DFT results

Crystal & Symmetry & Theory & Result \\
\hline
NaAlSnO4 & I-4 & MACE-MPA-0 (machine-learned potential) & modulus of rigidity (Hill average) 22.42 GPa; VRH Young's modulus 57.06 GPa; C$_{11}$ 78.62 GPa; C$_{12}$ 22.52 GPa; C$_{13}$ 31.93 GPa; C$_{33}$ 50.67 GPa \\
Ti$_{3}$C$_{2}$P & P6$_{3}$/mmc & PET-MAD-S 1.6 (machine-learned potential) & modulus of rigidity (Hill average) 149.4 GPa; VRH Young's modulus 358.2 GPa; C$_{11}$ 367.6 GPa; C$_{12}$ 104.4 GPa; C$_{13}$ 114.5 GPa; C$_{33}$ 381.6 GPa \\
LaBaBS$_{4}$ & C2/m & SevenNet-0 (machine-learned potential) & modulus of rigidity (Hill average) 16.50 GPa; VRH Young's modulus 43.22 GPa; Poisson's ratio ν$_{H}$ in the Hill approximation 0.310; longitudinal acoustic velocity (polycrystalline average) 3.884 km/s; transverse acoustic velocity v$_{T}$ in polycrystalline form 2.038 km/s; elastic Debye temperature θ$_{D}$ 232.7 K \\
HgAg$_{2}$SiS$_{4}$ & I-42m & PET-OMat-S (machine-learned potential) & modulus of rigidity (Hill average) 18.84 GPa; VRH Young's modulus 50.74 GPa; C$_{11}$ 70.58 GPa; C$_{12}$ 47.72 GPa; C$_{13}$ 46.59 GPa; C$_{33}$ 72.99 GPa \\